1. amorphous In-Zn oxide (In:Zn = 1:2), O atom (bonded to 4 Zn; 3.75 Å from the defect) at an O vacancy holding one H (charge -1; as H on metal; the missing O was bonded to 4 Zn; nearest metals Zn at 1.7 Å, Zn at 1.8 Å, Zn at 2.3 Å, Zn at 3.2 Å and Zn at 3.4 Å): LAK on r2SCAN geometries (remark: such values missed their lab check; a learned potential made the glass; it may ionize in a larger cell; metals trap two of the electrons, and in HSE06 such forms are almost never as stable as charge +1; includes a lasting rearrangement of the glass) ¹⁷O NMR quadrupolar coupling parameter C_Q 2.54 MHz
2. corundum (alumina), C_Al–Ga_Al center, charge 0, spin 1/2, about C1 symmetry, nucleus: O with 4 Al at 1.84 to 1.97 Å, 2.56 Å from the atom with the most spin: DD-PBE0 on HSE06 geometries (remark: this charge is never the stable one) ¹⁷O isotropic hyperfine coupling constant -7.93 MHz, A_dip(¹⁷O) (A∥ = A_iso + 2A_dip) -2.98 MHz, e²qQ/h for ¹⁷O 2.54 MHz, spin density integrated over the atom's Voronoi cell 0.019 electrons
3. w-aluminum nitride, Ca_Al–Zn_Al center, charge -1, spin 1/2, about Cs symmetry, nucleus: Al with 4 N at 1.86 to 1.89 Å, 1.86 Å from the atom with the most spin, mean of 2 alike: HSE06 hybrid DFT (remark: the isotropic part lacks core polarization) aluminum-27 A-tensor principal value closest to zero -26.5 MHz, intermediate-magnitude principal component of A(²⁷Al) -28.7 MHz, largest-magnitude principal value of the ²⁷Al hyperfine tensor -29.4 MHz
4. CuAl in C2/m, F at a vacancy of Cu near Cu on Al's site, replacing one 2d Al atom, cell with β = 125°: r2SCAN meta-GGA (remark: another form has nearly the same energy) distance from the F defect atom to the nearest Cu site of the perfect lattice 1.54 Å
5. bare Si₀.₅Ge₀.₅(001)-2×1, band of the Si-Si stretch of SiH2 bonded to C and Si (mixed with the motion of the slab's own bonds; one mode per cell) at the reacting site after the step SiH3CH3(g) → SiH2CH3* + H* (at the two atoms of one dimer (bare Si and bare Si)), in-plane cell area of 2.5 nm²: DFT (PBEsol) (remark: not checked against measurements; the product may have lower forms) per-cell infrared absorption intensity for light polarized normal to the surface 0.6 km/mol
6. Q³ α-cristobalite SiO₂(101) surface (4.9 SiOH nm⁻²), band of the O-H stretch of weakly hydrogen-bonded OH bonded to Si (the lower in wavenumber of 2 such; one mode per cell) at the reacting site before the step O-H* + SiH2I2 → O-SiH2I* + HI, in-plane cell area of 1.6 nm²: DFT (PBEsol) (remark: not checked against measurements; rough, from few k-points) IR band intensity per simulation cell (sum over both field directions parallel to the surface) 540 km/mol
7. rutile tin dioxide in P4₂/mnm, Tc_Sn, charge +2, spin 1/2, about D2h symmetry, nucleus: O with 3 Sn at 2.04 to 2.07 Å, 5.67 Å from the atom with the most spin, mean of 4 alike: HSE06 hybrid DFT ¹⁷O isotropic hyperfine coupling constant -0.45 MHz, A_dip(¹⁷O) (A∥ = A_iso + 2A_dip) -0.20 MHz, e²qQ/h for ¹⁷O 6.67 MHz, EFG asymmetry parameter η 0.13, spin density integrated over the atom's Voronoi cell 0.001 electrons, net p-electron spin within the atom's projector augmented-wave sphere 0.001 electrons
8. gas-phase reaction Hf(CH3O)(MeCp)2(CH3) + SiH3OSiOSiH3 → Hf(Si(CH3)(OSiH3)2)(CH3O)(MeCp)2, second reactant: a molecular model of a twofold Si, which is a silylene; surface modeled: silica: ωB97M-V//ωB97X-D3(BJ) (remark: not checked against measurements) enthalpy of activation at 298 K (singlet pathway, from separated reactants) -10.0 kJ/mol
9. a Ge dangling bond (backed by two Si and one Ge) with N in place of the Ge near the interface of SiO2 on relaxed Si0.5Ge0.5(001), 0.9 Å into the Si0.5Ge0.5 from interface 1: TASK (remark: one site in one model; the same calculation in HSE06 missed its lab check) ε(0/-2) − E_VBM, Si₀.₅Ge₀.₅ 0.86 eV
10. amorphous HfO₂ with 6.7 OH groups/nm², Al atom (bonded to C and 2 Cl, and to 2 O of the surface) of intact adsorbed AlMeCl2, at a coverage of 0.84/nm²: HSE06 ΔSCF on r2SCAN+rVV10 geometries (remark: not checked against measurements; one small patch, and a learned potential made the glass; partly dissociated, with a bond stretched by over 18%) core-level Al 2p3/2 binding-energy shift (relative to Al bonded to C and 2 Cl in gaseous AlMeCl2) -2.99 eV
11. single Zr atom on unsupported 1H-phase TaS₂ monolayer with one substitutional O at an upper-face S site: r2SCAN+rVV10 on rev-vdW-DF2 geometries (remark: this method missed its lab check; noisy, as this method makes the sheet falsely magnetic) E_bind at the most favourable binding site, free-atom reference, positive when bound 7.53 eV, ETS − E_free atom for penetration through the sheet -3.92 eV, ΔE at the most stable site, relative to an adatom on the defect-free sheet -0.74 eV, energy of the penetration transition state referenced to the adatom on the pristine sheet 2.87 eV
12. amorphous form of In₂O₃, O atom (bonded to 3 In; 3.74 Å from the defect) at interstitial H (charge +1; as a hydroxyl; nearest metals In at 2.4 Å, In at 2.6 Å, In at 2.7 Å, In at 2.9 Å and In at 3.0 Å): r2SCAN meta-GGA (remark: not checked against measurements; a learned potential made the glass; without the cell's charged background, about 0.2 eV higher per unit of positive charge; with the core hole its sign may differ) initial-state ΔBE(O 1s) vs. the O mean in the defect-free film 0.12 eV, initial-state oxygen 1s core-electron binding energy minus that of the same atom without the defect 0.20 eV